Simulation summary

According to r2SCAN, Si on Ru's site in a stack of amorphous HfO2 between Ru(0001) electrodes (in the electrode's outer plane at interface 1, at a site bonded to 1 Hf + 9 Ru, 10.5×10¹³ per cm²) (remark: one site in one model; not checked against measurements) has a ΔE<sub>f</sub> at E<sub>F</sub> = E<sub>F</sub>(electrode), w.r.t. Si and hcp-Ru of -1.43 eV.
At the PBEsol on r2SCAN geometries level, an extra Ta atom in amorphous W4N (relaxed from the largest voids, mean over sites) (remark: the same calculation in r2SCAN missed its lab check; a learned potential made the glass; single hops understate the barrier to diffusion) shows an energy barrier of the most facile single hop of 2.81 eV and an E<sub>sol</sub> at the saddle point of the easiest hop, referenced to bulk Ta of 2.99 eV.
According to ωB97M-V//ωB97X-D3(BJ), the gas-phase electron-impact dissociative ionization e + GaF<sub>2</sub>Cl → GaFCl⁺ + F + 2e (remark: not checked against measurements) has a 0 K thermochemical threshold energy of 13.74 eV.
According to DD-PBE0 on HSE06 geometries, the Ge-vacancy pair (Ge<sub>Si</sub>–Vac<sub>O</sub>) in low quartz (SiO<sub>2</sub>) (charge +1, spin 1/2, about C1 symmetry, nucleus: Si with 4 O at 1.61 to 1.62 Å, 3.2 Å from the atom with the most spin) (remark: this charge is never the stable one) has an atomic spin population (Voronoi partitioning) of 0.007 electrons.
At the r2SCAN+rVV10 level, (cyclopentadienyl)tris(dimethylamido)hafnium adsorbed on a full inhibitor layer of acetic acid (bound by AcOH + OH* → C2H3O2* + H2O; 6.7 per nm²) on amorphous HfO<sub>2</sub> surface with an OH density of 6.7 nm⁻² (simulation cell cross-section 1.19 nm²) (remark: one patch of a glass that a learned potential made) shows a smallest separation between an H atom of the molecule and an O atom of an inhibitor of 2.45 Å, a height of the precursor Hf atom above the topmost heavy atom of the undisturbed layer of 1.8 Å and an adsorbate net charge from Bader analysis of 0.02 e.
According to optB88-vdW//r2SCAN+rVV10, the reaction [C4H9S]* + MoO2Cl2 → Cl* + [C4H9S]MoO2Cl* at a full inhibitor layer of butanethiol (bound by BuSH → C4H9S* + ½ H2; 5.7 per nm²) on bare Ru(0001) (1.57 nm² cell) (remark: not checked against measurements; from a constrained structure, not a true saddle; the top may be a constrained point on the way into the layer) has a ΔE<sub>TS</sub> (vs. separated reactants) of 1.91 eV.
According to HSE06 on r2SCAN geometries, an O atom (bonded to 1 In, 1 Ga and 1 Zn; 3.22 Å from the defect) at interstitial H (charge -1; as H on metal; nearest metals Zn at 1.6 Å, Zn at 1.7 Å, Zn at 2.5 Å, Zn at 2.9 Å and Zn at 3.1 Å) in InGaZnO<sub>4</sub> (amorphous, low density, 5.53 g/cm³) (remark: such values missed their lab check; a learned potential made the glass; usually not the lowest form at this charge; includes a lasting rearrangement of the glass) has a C_Q(¹⁷O) of 5.17 MHz.
At the harmonic transition-state theory on r2SCAN+rVV10//rev-vdW-DF2 level, the decomposition of adsorbed AlI to Al and I adatoms over aluminum-terminated Al<sub>3</sub>Ta(110) (remark: the same calculation in rev-vdW-DF2 missed its lab check on barriers; the surface itself rearranges; the saddle has no imaginary mode on a rigid slab) shows a log10 k<sub>fwd</sub> (s⁻¹) at 200 °C of 11.9, a log10 k<sub>fwd</sub> (s⁻¹) at 300 °C of 12.0 and a log10 k<sub>fwd</sub> (s⁻¹) at 400 °C of 12.2.
According to unimolecular rate theory on ωB97M-V//PBE0-D3(BJ), gaseous RuOF4 (10 Pa in 100 Pa of N2) (remark: this method missed its lab check on main-group rates) has a log₁₀ k<sub>uni</sub>,tot (s⁻¹), upper bound for one-step decomposition at T = 100 °C of -20.3, a log₁₀ k<sub>uni</sub>,tot (s⁻¹), upper bound for one-step decomposition at T = 200 °C of -12.8, a log₁₀ k<sub>uni</sub>,tot (s⁻¹), upper bound for one-step decomposition at T = 300 °C of -8.1, a log₁₀ k<sub>uni</sub>,tot (s⁻¹), upper bound for one-step decomposition at T = 400 °C of -4.8 and a T at which k<sub>uni</sub>,max = 0.01 s⁻¹ (upper bound, all one-step unimolecular decomposition channels) of 530 °C.
According to r2SCAN+rVV10, a freestanding (100)-oriented antipolar Pbca ZrO<sub>2</sub> thin film with a thickness of 6 cation layers (uncapped and unpassivated, modeled in a 2×1 cell, hkl referred to a 10.1 × 5.3 × 5.1 Å unit cell) (remark: not checked against measurements) has an effective CN in cation plane 1, numbered from the surface inward and averaged over both faces of 5.1, an effective CN in cation plane 2, numbered from the surface inward and averaged over both faces of 6.5 and an effective CN in cation plane 3, numbered from the surface inward and averaged over both faces of 6.8.
According to RPBE//PBE0-D3(BJ), the gas-phase reaction Al(CH3CH(CH2)CH3)2(N(CH3)2) → Al(CH3CH(CH2)CH3)(N(CH3)2)(CH3) + CH3CHCH2 (remark: the same calculation in ωB97M-V missed its lab check on main-group barriers) has an activation enthalpy of an individual reaction step at 298 K of 159.5 kJ/mol.
At the PBEsol ΔSCF on r2SCAN+rVV10 geometries level, a C atom (in C6H7; bonded to 3 C, and to Ti of the surface) of reacted Pt(MeCp)Me3 (split into C3H9Pt (on Si and Ti) and C6H7 (on Ti)) on clean C54 TiSi<sub>2</sub>(001) surface (coverage = 0.64/nm2) (remark: its lab check passed, but had no case like this; the thin slab distorts; the surface is metastable, as it has a lower form; other products may be lower) shows a C 1s BE (vs. E<sub>F</sub>, one-point calibration to experiment) of 284.79 eV.
According to r2SCAN-D4//ωB97X-D3(BJ), the reaction RhOI(g) + e⁻ → RhI(g) + O⁻(g) (remark: not checked against measurements) has a 0 K thermochemical threshold energy of 2.76 eV.
According to r2SCAN, interstitial O in amorphous Ga-Zn oxide (Ga:Zn = 2:1) (at a site where it rests at charge 0 as a peroxide ion, with O bonded to Ga at 1.89 Å, Zn at 2.22 Å, and O bonded to Ga at 1.86 Å, Zn at 2.05 Å, Fermi level at the conduction band minimum, against ½O2) (remark: a learned potential made the glass; not checked against measurements, and a related check on crystals missed; a single hole may be bound too weakly; one site in one model) has a formation energy of the defect in the -1 charge state of -0.43 eV.
According to DD-PBE0 on HSE06 geometries, interstitial H in diamond cubic Si (space group Fd-3m) (charge 0, spin 1/2, about D3d symmetry, nucleus: Si with 4 Si at 2.36 Å, 6.68 Å from the atom with the most spin, mean of 6 alike) (remark: this charge is never the stable one; probably depends on the cell's size) has an atomic spin population (Voronoi partitioning) of 0.001 electrons.
At the transition-state theory on optB88-vdW//r2SCAN+rVV10 level, (dimethylamino)trimethylsilane adsorbed on H-terminated 4H-SiC(0001) (one H per surface Si atom) (simulation cell cross-section 0.98 nm²) (remark: not checked against measurements; on the hexagonally stacked one of this polytype's two terraces) shows a log10 k<sub>des</sub> (k<sub>des</sub> in s⁻¹) for desorption of the intact molecule at 150 °C of 10.9, a log10 k<sub>des</sub> (k<sub>des</sub> in s⁻¹) for desorption of the intact molecule at 250 °C of 12.0 and a log10 k<sub>des</sub> (k<sub>des</sub> in s⁻¹) for desorption of the intact molecule at 350 °C of 12.7.